Within r2SCAN+rVV10, C12H9EuN2O8 in Cc is found to have a site moments (Eu) of 6.00 μB.
Within DFT-r2SCAN, Ga2Ir2Sc in P4/mbm is found to have a field gradient Vzz (Sc) of 2.39 ×10²¹ V/m², a field gradient's asymmetry (Sc) of 0.00, a quadrupole coupling size (Sc) of 12.7 MHz, a highest NQR line (Sc) of 2.73 MHz, a field gradient Vzz (Ga) of -3.69 ×10²¹ V/m² and a field gradient's asymmetry (Ga) of 0.92.
Within DFT-r2SCAN, perovskite-type Rh3TbB is found to have an elastic constant (C11) of 363 GPa, an elastic constant (C12) of 112 GPa and an elastic constant (C44) of 75.5 GPa.
Within DFT-r2SCAN, Sn2CoZr6 in P-62m is found to have a plasma frequency of 3.78 eV, a rms Fermi velocity of 3.62 ×10⁵ m/s, a resistivity times mean free path of 13.2 ×10⁻¹⁶ Ω m², a lowest plasma frequency of 2.06 eV, a highest plasma frequency of 5.86 eV and a resistivity times mean free path along best axis of 5.80 ×10⁻¹⁶ Ω m².